compound	space group	system	functional	remark	result
ordered Mg0.25Cd0.25Zn0.5Se	I-42m, no. 121	-	DFT (r2SCAN)	-	mh* (harmonic average over directions) 0.351 m₀
Ga4P4SZn	R3m, no. 160	-	DFT-LDA	-	mh* (harmonic average over directions) 0.226 m₀
ordered YClI1.5Br0.5	P1, no. 1	-	r²SCAN+D3(BJ)	-	mh* (harmonic average over directions) 1.236 m₀
Pb3Sn2SeTe4	I4mm	-	DFT (r2SCAN)	-	mh* (harmonic average over directions) 0.160 m₀
Ba3S6Y2	I4/mmm, no. 139	-	DFT (r2SCAN)	-	mh* (harmonic average over directions) 0.714 m₀
KSbTe2	R-3m	-	hybrid DFT (HSE06)	doubtful	mh* (harmonic average over directions) 0.932 m₀
Ge4Pb3S3Se4	R3m, no. 160	-	BEEF-vdW	doubtful	mh* (harmonic average over directions) 0.915 m₀
FrInTe2	P6_3/mmc, no. 194	-	r²SCAN+SOC	-	mh* (harmonic average over directions) 0.510 m₀
Cl4La4SSe3	Pm, no. 6	-	hybrid DFT (HSE06)	-	mh* (harmonic average over directions) 0.707 m₀; VRH shear modulus G 31.53 GPa; VRH Young's modulus 81.57 GPa; maximum zone-centre vibrational frequency of the computational cell 243.4 cm-1; mixing enthalpy with respect to Pnma LaSeCl and Pnma LaSCl 3.531 meV per atom; Poisson's ratio (Voigt–Reuss–Hill average) 0.294
Ba2Br2CaClSb	P4/mmm, no. 123	-	DFT (PBEsol)	-	mh* (harmonic average over directions) 0.258 m₀; VRH shear modulus G 15.60 GPa; VRH Young's modulus 39.31 GPa; elastic modulus C11 61.45 GPa; elastic modulus C12 6.22 GPa
K2MgCdAs2	P-4m2	-	DFT (PBEsol)	doubtful	mh* (harmonic average over directions) 0.495 m₀
O2RbTl	R-3m, no. 166	at the lattice parameters of RbLaO2	DFT (PBEsol)	doubtful	mh* (harmonic average over directions) 1.531 m₀
Ga4AlP3As2	R3m	-	DFT (PBEsol)	-	mh* (harmonic average over directions) 0.173 m₀; VRH shear modulus G 47.55 GPa; VRH Young's modulus 118.8 GPa; elastic modulus C11 151.0 GPa; elastic modulus C12 47.77 GPa
S3Sr	P-42_1m, no. 113	-	r²SCAN+D3(BJ)	-	mh* (harmonic average over directions) 1.298 m₀
Li2SiTeO6	R3	-	DFT (r2SCAN)	-	mh* (harmonic average over directions) 3.195 m₀
ordered Mg0.125Cd0.25Zn0.625O	P3m1, no. 156	-	DFT (PBEsol)	doubtful: the gap is so narrow that the bands may be inverted	mh* (harmonic average over directions) 0.449 m₀
ordered Cs0.75Rb0.25MgBi	I4mm, no. 107	-	DFT (PBEsol)	-	mh* (harmonic average over directions) 0.392 m₀; VRH shear modulus G 10.99 GPa; VRH Young's modulus 27.27 GPa; maximum zone-centre vibrational frequency of the computational cell 238.2 cm-1; mixing enthalpy with respect to P4/nmm CsMgBi and P4/nmm RbMgBi 1.339 meV per atom; Poisson's ratio (Voigt–Reuss–Hill average) 0.241
Pb3SSnTe3	R3m, no. 160	-	mTASK	-	mh* (harmonic average over directions) 0.148 m₀
Zn7Se3Te4	R3m	-	DFT (r2SCAN)	-	mh* (harmonic average over directions) 0.301 m₀
Ba2O5RbTa	Immm, no. 71	-	DFT (PBEsol)	doubtful	mh* (harmonic average over directions) 2.779 m₀
AsBr6Li2Rb	R-3, no. 148	-	DFT (PBEsol)	-	mh* (harmonic average over directions) 2.140 m₀; VRH shear modulus G 7.24 GPa; VRH Young's modulus 18.42 GPa; elastic modulus C11 31.63 GPa; elastic modulus C12 9.40 GPa
IrKSe2	P-3m1, no. 164	-	DFT-LDA	-	mh* (harmonic average over directions) 0.877 m₀
ordered Cs0.5Rb0.5Al0.5In0.5O2	P2/m, no. 10	-	DFT (PBEsol)	doubtful	mh* (harmonic average over directions) 1.235 m₀
Al3InSb5Tl	Imm2, no. 44	-	DFT (r2SCAN)	-	mh* (harmonic average over directions) 0.101 m₀